Calculated properties

Si(111) whose top-layer Si atoms each carry one Cl, etch step F(g) → F (on the site's own Si), with none of the surface's bonds parted (the first reaction of F• near the Si-Si back bond of (*Si)3SiCl), 1.15 nm² supercell | r2SCAN+rVV10 (remark: its electronic state is in doubt; the etchant has already bound at the start; the saddle may be that of another motion) | ΔZPE‡ (relative to the start of the reaction path) -0.03 eV | zero-point correction to the apparent activation barrier, measured from the separated reactants 0.03 eV